Calculated properties

| Compound | System | Theory | Remark | Result |
|---|---|---|---|---|
| an adlayer of CH on Mo(111) | 1.2 nm² cell | r2SCAN+rVV10//rev-vdW-DF2 | - | integral formation energy per adsorbate at 0.8 nm⁻², CH$_4$(g)/H$_2$(g) references 0.63 eV; integral formation energy per adsorbate at 3.3 nm⁻², CH$_4$(g)/H$_2$(g) references 0.42 eV; integral formation energy per adsorbate at 5.8 nm⁻², CH$_4$(g)/H$_2$(g) references 0.40 eV |
| an adlayer of CHC on Si-terminated CoSi2(111) | 1.12 nm² cell | r2SCAN+rVV10//rev-vdW-DF2 | not checked against measurements; the surface itself rearranges; may be far too high, as forms that rebuild the surface were set aside | integral formation energy per adsorbate at 15.2 nm⁻², CH$_4$(g)/H$_2$(g) references 4.39 eV |
| NH adlayer on the Mo/Si-terminated (110) surface of tetragonal MoSi$_2$ | slab cell with a surface area of 1.25 nm² | rev-vdW-DF2 | not checked against measurements | integral formation energy per adsorbate at 0.8 nm⁻², NH$_3$(g)/H$_2$(g) references -0.90 eV; integral formation energy per adsorbate at 2.4 nm⁻², NH$_3$(g)/H$_2$(g) references -0.78 eV; integral formation energy per adsorbate at 5.6 nm⁻², NH$_3$(g)/H$_2$(g) references -0.46 eV; integral formation energy per adsorbate at 8.0 nm⁻², NH$_3$(g)/H$_2$(g) references -0.31 eV |
| acetylacetonate (acac) adlayer on Rh(211) | 1.07 nm² cell, acac: acetylacetonate | RPBE//rev-vdW-DF2 | not checked against measurements | average formation energy per adsorbate at a coverage of 0.9 nm⁻², relative to gas-phase CH$_4$, H$_2$O and H$_2$ 5.83 eV; average formation energy per adsorbate at a coverage of 1.9 nm⁻², relative to gas-phase CH$_4$, H$_2$O and H$_2$ 6.05 eV; average formation energy per adsorbate at a coverage of 2.8 nm⁻², relative to gas-phase CH$_4$, H$_2$O and H$_2$ 6.38 eV; average formation energy per adsorbate at a coverage of 3.7 nm⁻², relative to gas-phase CH$_4$, H$_2$O and H$_2$ 6.85 eV; average formation energy per adsorbate at a coverage of 4.7 nm⁻², relative to gas-phase CH$_4$, H$_2$O and H$_2$ 7.21 eV |
| SiCl* adlayer on Ni–Si-terminated NiSi(010) (cell axes b < a < c) | slab cell with a surface area of 1.16 nm² | optB88-vdW//rev-vdW-DF2 | not checked against measurements; lies above a mixture of thinner and denser layers in rev-vdW-DF2 | average formation energy per adsorbate at a coverage of 3.5 nm⁻², relative to gas-phase SiH$_4$, HCl and H$_2$ -1.83 eV; average formation energy per adsorbate at a coverage of 5.2 nm⁻², relative to gas-phase SiH$_4$, HCl and H$_2$ -1.85 eV |
| CH adsorbate layer on the mixed Si–Ti termination of C54 TiSi$_2$(131) (axis convention a < b < c) | slab cell with a surface area of 1.11 nm² | rev-vdW-DF2 | not checked against measurements | integral formation energy per adsorbate at 0.9 nm⁻², CH$_4$(g)/H$_2$(g) references 0.79 eV; integral formation energy per adsorbate at 3.6 nm⁻², CH$_4$(g)/H$_2$(g) references 0.85 eV; integral formation energy per adsorbate at 5.4 nm⁻², CH$_4$(g)/H$_2$(g) references 0.91 eV; integral formation energy per adsorbate at 7.2 nm⁻², CH$_4$(g)/H$_2$(g) references 0.98 eV; integral formation energy per adsorbate at 9.0 nm⁻², CH$_4$(g)/H$_2$(g) references 1.10 eV |
| an adlayer of atomic I on Ni-terminated δ-Ni2Si(100) (axes b < a < c) | 1.05 nm² cell | RPBE//rev-vdW-DF2 | not checked against measurements | adsorbate formation energy averaged over the layer, 6.7 nm⁻², with the chemical potential set by I2(g) -0.88 eV; adsorbate formation energy averaged over the layer, 7.6 nm⁻², with the chemical potential set by I2(g) -0.81 eV |
| adsorbed OH on Si-terminated PtSi(011), with lattice axes ordered b < a < c | slab cell with a surface area of 1.58 nm² | r2SCAN+rVV10//rev-vdW-DF2 | not checked against measurements | integral formation energy per adsorbate at 0.6 nm⁻², H$_2$O(g)/H$_2$(g) references -1.70 eV; integral formation energy per adsorbate at 5.1 nm⁻², H$_2$O(g)/H$_2$(g) references -1.77 eV |
| an adlayer of atomic W on Si-terminated tetragonal WSi2(112) | 1.24 nm² cell | RPBE//rev-vdW-DF2 | not checked against measurements | mean formation energy per adsorbate at 0.8 per nm², against W(s) 1.31 eV; mean formation energy per adsorbate at 17.7 per nm², against W(s) 0.84 eV; mean formation energy per adsorbate at 19.3 per nm², against W(s) 0.92 eV |
| NH* on Ru(10$\bar{1}$5) | slab cell with a surface area of 1.35 nm² | rev-vdW-DF2 | - | integral formation energy per adsorbate at 0.7 nm⁻², NH$_3$(g)/H$_2$(g) references -0.70 eV; integral formation energy per adsorbate at 3.0 nm⁻², NH$_3$(g)/H$_2$(g) references -0.66 eV; integral formation energy per adsorbate at 5.9 nm⁻², NH$_3$(g)/H$_2$(g) references -0.53 eV; integral formation energy per adsorbate at 8.9 nm⁻², NH$_3$(g)/H$_2$(g) references -0.35 eV; integral formation energy per adsorbate at 11.8 nm⁻², NH$_3$(g)/H$_2$(g) references -0.14 eV; integral formation energy per adsorbate at 14.8 nm⁻², NH$_3$(g)/H$_2$(g) references 0.08 eV |
| N(CH$_3$)$_2$* on Al-terminated θ-CuAl$_2$(001) | slab cell with a surface area of 1.46 nm² | optB88-vdW//rev-vdW-DF2 | not checked against measurements; the surface itself rearranges; may be far too high, as forms that rebuild the surface were set aside | average formation energy per adsorbate at a coverage of 6.8 nm⁻², relative to gas-phase CH$_4$, NH$_3$ and H$_2$ 1.57 eV |
| an adlayer of OH on Al-terminated γ-TiAl(110) | 1.37 nm² cell | r2SCAN+rVV10//rev-vdW-DF2 | not checked against measurements; the slab's lower magnetic state isn't used | integral formation energy per adsorbate at 0.7 nm⁻², H$_2$O(g)/H$_2$(g) references -1.33 eV; integral formation energy per adsorbate at 2.2 nm⁻², H$_2$O(g)/H$_2$(g) references -1.53 eV; integral formation energy per adsorbate at 8.8 nm⁻², H$_2$O(g)/H$_2$(g) references -1.55 eV; integral formation energy per adsorbate at 11.0 nm⁻², H$_2$O(g)/H$_2$(g) references -1.56 eV; integral formation energy per adsorbate at 13.1 nm⁻², H$_2$O(g)/H$_2$(g) references -1.55 eV |